Relaxed structures from a DFT study of C at the Σ13 (510)[001] symmetric tilt grain boundary in bcc W

They can include metastable forms and reference structures, such as a clean host or a free molecule. Learned potentials proposed many of the starting structures, and made any amorphous part.

A bicrystal and its third vector (CW126), relaxed in r2SCAN:
127
Lattice="4.7535 8.0794 0.0002 -4.7535 8.0794 -0.0002 0.0012 0 26.6676" pbc="T T T"
W -0.793 2.779 0
W -0.792 5.997 0
W 2.378 5.997 0
W -2.375 10.859 0
W 0.793 10.862 0
W 0.793 14.075 0
W -2.376 7.827 1.286
W 0.793 7.825 1.287
W 3.962 7.827 1.286
W -2.376 4.606 1.628
W 0.793 4.605 1.627
W -0.792 12.685 1.629
W 0.793 1.617 2.255
W -0.791 9.697 2.252
W 2.376 9.697 2.252
W -0.792 6.504 3.002
W 2.378 6.504 3.003
W 0.793 14.581 3.002
W -0.792 3.415 3.508
W -2.376 11.495 3.508
W 0.793 11.494 3.51
W -2.376 8.412 4.215
W 0.793 8.411 4.217
W 3.962 8.412 4.215
W -2.376 5.271 4.795
W 0.793 5.271 4.793
W -0.792 13.35 4.795
W 0.793 2.182 5.399
W -0.791 10.261 5.399
W 2.377 10.261 5.399
W -3.961 7.143 6.045
W -0.791 7.143 6.047
W 2.377 7.143 6.047
W -0.792 4.036 6.659
W -2.376 12.116 6.659
W 0.793 12.116 6.659
W -2.377 9.011 7.278
W 0.793 9.01 7.278
W 3.962 9.011 7.278
W -2.376 5.894 7.919
W 0.793 5.891 7.917
W -0.791 13.973 7.919
W 0.793 2.802 8.524
W -0.791 10.883 8.524
W 2.378 10.883 8.524
W -3.961 7.743 9.108
W -0.793 7.746 9.113
W 2.379 7.746 9.113
W -0.795 4.656 9.808
W 2.381 4.656 9.808
W 0.793 12.733 9.811
W -0.789 1.575 10.324
W 0.793 9.648 10.323
W -2.379 9.654 10.324
W 0.793 6.443 11.038
W -2.377 6.465 11.063
W -0.791 14.544 11.063
W 0.793 3.476 11.69
W -0.793 11.548 11.688
W 2.38 11.549 11.688
W -3.962 8.338 12.046
W 2.355 8.32 12.05
W -0.769 8.319 12.05
W -0.798 2.091 13.333
W -0.782 5.379 13.337
W 2.37 5.379 13.333
C 0.794 7.005 13.334
W -2.368 10.171 13.333
W 0.794 10.219 13.334
W 0.794 13.376 13.334
W -3.957 8.339 14.621
W -0.766 8.321 14.618
W 2.357 8.32 14.617
W 0.795 3.476 14.977
W -0.792 11.548 14.979
W 2.381 11.548 14.979
W 0.795 6.443 15.63
W -2.374 6.465 15.604
W -0.788 14.544 15.604
W -0.787 1.575 16.343
W 0.795 9.649 16.344
W -2.376 9.655 16.343
W -0.793 4.656 16.86
W 2.383 4.656 16.86
W 0.795 12.733 16.857
W -3.958 7.743 17.559
W -0.791 7.746 17.555
W 2.381 7.746 17.555
W 0.795 2.802 18.144
W -0.789 10.883 18.143
W 2.38 10.883 18.143
W -2.374 5.894 18.748
W -0.789 13.973 18.748
W 0.795 5.891 18.751
W -2.374 9.011 19.39
W 0.795 9.01 19.389
W 3.965 9.011 19.39
W -0.789 4.036 20.008
W -2.374 12.116 20.008
W 0.795 12.116 20.008
W -3.958 7.143 20.622
W -0.789 7.143 20.621
W 2.38 7.143 20.621
W 0.795 2.182 21.269
W -0.789 10.261 21.269
W 2.379 10.261 21.269
W -2.374 5.271 21.872
W 0.795 5.271 21.875
W -0.789 13.35 21.872
W -2.374 8.411 22.452
W 0.795 8.411 22.451
W 3.964 8.411 22.452
W -0.789 3.415 23.16
W -2.374 11.495 23.16
W 0.795 11.494 23.157
W -0.79 6.504 23.665
W 2.38 6.504 23.665
W 0.795 14.581 23.666
W 0.795 1.617 24.413
W -0.788 9.697 24.415
W 2.379 9.697 24.415
W -2.374 4.606 25.039
W 0.795 4.605 25.041
W -0.789 12.685 25.039
W -2.374 7.827 25.382
W 0.795 7.825 25.38
W 3.964 7.826 25.382

A bicrystal and its third vector (CW42), relaxed in r2SCAN:
43
Lattice="3.169 0 0 -1.5845 8.0794 0 -0.0003 0 26.7043" pbc="T T T"
W 2.377 2.785 0.001
W -0.792 6.003 0
W 0.792 7.832 1.285
W 0.792 4.612 1.627
W 0.792 1.622 2.249
W -0.793 6.506 3.004
W 2.377 3.417 3.504
W 2.376 0.333 4.213
W 0.792 5.272 4.792
W 0.792 2.181 5.395
W -0.793 7.145 6.051
W 2.376 4.035 6.652
W 2.376 0.929 7.276
W 0.792 5.893 7.911
W 0.792 2.8 8.515
W -0.793 7.746 9.13
W -0.793 4.648 9.789
W 2.376 1.576 10.324
W 0.792 6.44 11.044
W 0.792 3.476 11.677
W 0.792 0.248 12.08
W 2.377 2.173 13.353
W -0.791 5.447 13.352
C 0.792 7.021 13.352
W 0.792 0.248 14.625
W 0.792 3.476 15.029
W 0.793 6.439 15.661
W 2.377 1.576 16.381
W -0.792 4.648 16.916
W -0.792 7.746 17.575
W 0.793 2.799 18.19
W 0.793 5.893 18.794
W 2.377 0.928 19.429
W 2.377 4.035 20.053
W -0.792 7.145 20.654
W 0.793 2.18 21.31
W 0.792 5.272 21.913
W 2.377 0.333 22.492
W 2.377 3.416 23.201
W -0.792 6.506 23.701
W 0.792 1.622 24.457
W 0.792 4.612 25.078
W 0.792 7.832 25.42
